Computed values

Compound, Symmetry, Case, Method, Remark, Result
Ta4N3, I4/mmm, "Fe on Ta's site, vacancy-ordered rock-salt structure, the lowest of the inequivalent sites", PBEsol on r2SCAN geometries, not checked against measurements, "defect formation energy of dissolved Fe, chemical potentials fixed by bulk Fe and bulk Ta 1.88 eV"
GaAlAs2 (P-4m2) with Si on 6.25% of the Ga sites (6.8×10²⁰ cm⁻³), -, "ordered alloy, periodic array of neutral dopants, at the undoped r2SCAN lattice, no spin-orbit coupling", HSE06 on r2SCAN geometries, not checked against measurements, doping-induced valence band edge shift (aligned at the host cores) -0.051 eV; spectral weight retained by the valence band edge 99 %; silicon character of the valence band edge 0.4 %; host-core-aligned shift of the conduction band minimum (CBM) with doping -0.139 eV; spectral weight retained by the conduction band edge 93 %; Si contribution to the conduction band minimum 4.9 %
adsorbate-free W(110), -, "surface W atom (bonded to 10 W, and to Cl of the adsorbate; level with the adsorbate-free surface's top heavy atom; one of 6 alike) beside reacted InCl3 (split into In (on W) and 3 × Cl (on W)), areal coverage of 0.88 per square nanometer", r2SCAN+rVV10, other products may be lower, shortest W–W bond length 2.66 Å; longest W–W bond 3.21 Å; r(W_surf–Cl_ads) 2.59 Å
β-Si3N4(0001) terminated with 6.0 NH2/nm² and 6.0 NH/nm², -, "etch step (*N)2TiF2 + HF(g) + H2O(g) → (*N)TiF3 + *NH + H2O(g) (HF breaking the Ti-N back bond, with H2O as the proton's relay; once the site has reacted with 1 HF; Ti in place of the reacting Si atom; the site also has a dative bond to *NH2), 1.50 nm² supercell", ωB97M-V//r2SCAN+rVV10, not checked against measurements, "ΔEr from isolated reactants to desorbed products -0.85 eV; reaction energy before product desorption, relative to the separated reactants -1.35 eV"
reaction Zr(N(CH3)2)4* + H* → Zr(N(CH3)2)3* + HN(CH3)2* on Al-terminated D023-ZrAl3(110), -, -, harmonic transition-state theory on optB88-vdW//rev-vdW-DF2, the same calculation in rev-vdW-DF2 missed its lab check on barriers, "200 °C forward rate constant per site at unit coverages, log10(k/s⁻¹) -0.6; 300 °C forward rate constant per site at unit coverages, log10(k/s⁻¹) 1.9; 400 °C forward rate constant per site at unit coverages, log10(k/s⁻¹) 3.6; base-10 logarithm of the per-site reverse rate constant in s⁻¹ at 300 °C and unit coverages -1.4"
interstitial O in amorphous InGaZnO4 (cooled at 270 K/ps), -, "at a site where it rests at charge 0 as a peroxide ion, with O bonded to Zn at 2.01 Å, Zn at 2.05 Å, In at 2.34 Å, and O bonded to Zn at 2.06 Å, Ga at 2.14 Å", r²SCAN, "a learned potential made the glass; not checked against measurements, and a related check on crystals missed; a single hole may be bound too weakly; one site in one model; a lower form of another sort isn't counted", E_CBM - E(-1/-2) 1.20 eV; E(-1/-2) - E_VBM 0.09 eV
3C-gallium phosphide, -, "Si_Ga–V_Ga pair, charge -2, Cs symmetry, local vibrational mode: the 4th highest of 4, mostly of atoms other than the defect's Si, in a phonon gap", r²SCAN, -, mode KE fraction on one P (2.23 Å from defect Si) 0.23; fraction of the mode's kinetic energy on a nearby P atom (larger contribution of 2 such atoms) 0.14; fraction of the mode's kinetic energy on a nearby P atom (smaller contribution of 2 such atoms) 0.07; kinetic energy distribution (KED) fraction for one gallium atom in the vicinity of the defect 0.06; mode KE fraction on one P at 2.31 Å from defect Si (higher of 2 values) 0.03; fraction of the mode's kinetic energy on a P atom 2.31 Å from the defect's Si atom (smaller fraction of 2 such atoms) 0.03
aqueous [Mo(C2H3O2)(OH)3(H2O)2], -, "distorted octahedral, triplet, ligand bound by 1 carboxyl O; ligand, in any protonation state: acetate", B3LYP-D4/C-PCM with no outer waters, -, length of the bond between Mo and the carboxyl O of the ligand 2.064 Å; min. bond length (Mo-OH) 1.900 Å; longest Mo–OH bond length 1.957 Å; r_min(Mo–O_water) 2.198 Å; d_max(Mo–OH2) 2.331 Å
OH-terminated amorphous Ta2O5 (4.7 OH nm⁻²), -, "surface O atom (bonded to 2 Ta, and to Al of the adsorbate; 1.7 Å below the adsorbate-free surface's top heavy atom) beside the adsorbed product of the step O-AlMe(OiPr)* + H2O → O-Al(OH)(OiPr)* + CH4 (earlier: AlMe2(OiPr) monomer binds at O-H and loses Me as CH4), areal coverage of 0.79 per square nanometer", PBEsol ΔSCF on r2SCAN+rVV10 geometries, "its lab check passed, but had no case like this; one small patch, and a learned potential made the glass; the surface is metastable, as it has a lower form; the product may have lower forms", binding energy Eb of the oxygen 1s level with respect to the vacuum level of the surface without adsorbates (calibrated to one measured line) 535.44 eV; ΔBE(O 1s) vs. the substrate peak 0.10 eV
interstitial H in amorphous In-Si-O with an In/Si atomic ratio of 5/1, -, -, HISS, a learned potential made the glass; not checked against measurements, standard deviation over sites of the (+1/-1) transition level (only hydride configurations counted for charge -1) 0.17 eV
a-InGaZnO (In:Ga:Zn = 5:1:6), -, "Zn atom (bonded to 4 O; 3.24 Å from the defect) at an O vacancy (charge +2; the missing O was bonded to 2 In and 1 Ga; nearest metals Ga at 1.8 Å, In at 2.4 Å, In at 2.6 Å, Zn at 3.2 Å and In at 3.5 Å)", r²SCAN, such values missed their lab check; a learned potential made the glass, ⁶⁷Zn C_Q 29.6 MHz; electric field gradient asymmetry parameter 0.48
the gas-phase protolysis Mo(NH2)2Cl3 + NH3 → Mo(NH2)3Cl2 + HCl, -, -, PW6B95-D3(BJ)//ωB97X-D3(BJ), the same calculation in ωB97M-V missed its lab check on activation energies; the saddle lies below the separated products, enthalpy barrier at 298 K with respect to the free reactants on the doublet potential energy surface 12.0 kJ/mol
non-polar orthorhombic (Pbcn) Hf0.5Zr0.5O2 with S on 6.25% of the anion sites, -, "stress-free, one quasi-random Hf16Zr16O60S4 cell", HSE06 on r2SCAN+rVV10 geometries, not checked against measurements, energy relative to the polar orthorhombic Pca2_1 phase -26.5 meV per formula unit
Si_Hf defect near the interface between amorphous HfO2 and the amorphous In3GaZn2O8 beneath it, -, "distance to interface 1 = 2.5 Å, in a-HfO2, O coordination number 8", HSE06, one site in one model, "total spin moment in charge state +2 0.00 μ_B; Si–O bond length, the shortest bond of the Si atom, in charge state +2 1.684 Å; net atomic charge on the Si atom from IAO population analysis, charge state +2 1.61 e"
4H-silicon carbide, -, "point defect Ba_C, 4H structure, defect on C_h with net charge +2 and 2 unpaired electrons", PBEsol (partly with r2SCAN force constants) + T-matrix, "not checked against measurements; the defect's scattering is probably a little low; a charged defect's resonance can depend on the cell's size; leaves out scattering by the defect's spin or reorientation; from a small supercell, whose images affect the defect strongly; sensitive to a small gap between the defect's levels", "lowest frequency of resonant phonon scattering, identified from phase shifts, sharp or broad 2.2 THz"
"F-covered monoclinic ZrO2(-111), 18.0 F atoms/nm²", -, "reaction Zr* + F* + Hacnac(g) → Zr(acnac)* + HF(g) (acnac = 4-iminopent-2-en-2-olate) at a top Zr atom (originally bonded to 6 F; already out on the surface, 6.4 Å from its lattice site), on a reconstructed surface, cell area 1.33 nm²", ωB97M-V//r2SCAN+rVV10, "not checked against measurements; includes a rearrangement of the surface; the surface has many rebuilt forms, and lower ones may exist; the surface is metastable, as it has a lower form", ΔE_uptake of the ligand -1.09 eV
α-cristobalite SiO2(101) surface with a coverage of 4.9 Cl/nm², -, "etch step (*O)3SiCl + HF(g) + HF(g) → (*O)2SiClF + *OH + HF(g) (HF breaking the Si-O back bond, with a second HF as the proton's relay), cell area 1.63 nm²", RPBE//r2SCAN+rVV10, not checked against measurements; a better way to the gas may need less, desorption energy E_des of the volatile product -0.09 eV
"fluorinated monoclinic HfO2(001), with 7.6 bridging F per nm²", -, "surface Hf atom (bonded to 4 O and 2 F, and to Cl of the adsorbate; 1.0 Å below the adsorbate-free surface's top heavy atom; Hf-O 2.02 to 2.24 Å, Hf-F 2.08 to 2.11 Å, Hf-adsorbate Cl 2.75 Å) beside intact adsorbed AlCl3, coverage 0.95 per nm²", r2SCAN ΔSCF on r2SCAN+rVV10 geometries, "its lab check passed, but had no case like this; one of several forms of this termination; the surface is metastable, as it has a lower form; its calibration, in a metal, may not carry over; less sure for a transition metal in a compound", binding energy Eb of the hafnium 4f7/2 level with respect to the vacuum level of the surface without adsorbates (calibrated to one measured line) 23.21 eV
a-InGaO (In:Ga = 1:2), -, "Ga atom (bonded to 4 O at 1.82 to 1.87 Å), pristine, quenched model 8", LAK on r2SCAN geometries, "such values missed their lab check; a learned potential made the glass; the sign means little, as η is near 1", ⁷¹Ga quadrupole coupling constant (C_Q) 9.2 MHz
amorphous LaAlO3 network, -, "reaction Al-O + HCl → Al-Cl + H-O of one molecule with one Al-O bond, at one 1.74 Å bond chosen for a low-energy saddle point, where the Al under attack has 4 O neighbours and the leaving O has 2 Al and 1 La, its other bonds lying at 114° and 139° to this one", r2SCAN+rVV10, this method missed its lab check on reaction energies; a learned potential made the glass; other bonds change too; the search is unsure in glasses with a metal; the molecule falls apart with no barrier; the attacked bond doesn't fully break, "ΔG of reaction at 25 °C, 1 bar per gas -0.20 eV; ΔG of reaction at 400 °C, 1 bar per gas 0.39 eV; ΔG of reaction at 900 °C, 1 bar per gas 1.16 eV"
interfacial Mn in the Ru(0001)/two-layer graphene coincidence supercell, -, "one solute atom per 0.82 nm², matched at 13:16 surface cells, rotated by 13.9°, graphene strained by -1% and -1%", RPBE+D4, "the same calculation in r2SCAN missed its lab check; an idealized interface, with no sites tried inside the graphene; its dispersion energy is unsure; its electronic state is unsure", "Rice-Wang change in work of separation per solute atom, solute on the Ru fracture surface (negative if embrittling) 0.07 eV"
a shorted capacitor of wurtzite Al0.67Sc0.33N (0001) between Ti-ended TiN(111) electrodes, -, "8 cation planes thick, ordered alloy with zigzag chains of the rarer cation, rock-salt TiN strained to fit the film, single domain, with Y in place of all the outermost cations at its top interface, polarized toward the top interface, planes counted from the interface that the polarization points away from", r2SCAN+rVV10, not checked against measurements; the electrode is strained by up to 5.6%; an interface reacted, polar cation–anion off-centring along the film normal in cation layer 7 0.51 Å; polar cation–anion off-centring along the film normal in cation layer 8 -0.72 Å
adsorbate-free Si(001)-(2×1), -, "reaction H2Se(g) → SeH* + H* (dissociative adsorption) at facing atoms of two dimer rows (bare Si and bare Si), 2.36 nm² supercell", r2SCAN+rVV10, "not checked against measurements; a state with two lone dangling bonds may have a lower, spin-polarized form", "reaction energy with the separated reactants as the zero of energy, to the product -2.54 eV"
bare Co(0001), -, "Cl atom (bonded to 3 Co of the surface) of the adsorbed product of the step TaCl5 → TaCl4* + Cl*, coverage 1.19 per nm²", PBEsol ΔSCF on r2SCAN+rVV10 geometries, not checked against measurements; the product may have lower forms, "ΔEB(Cl 2p3/2) + Φ(adsorbate-free surface), relative to the average over 5 Cl bonded to Ta in gaseous TaCl5 -2.21 eV"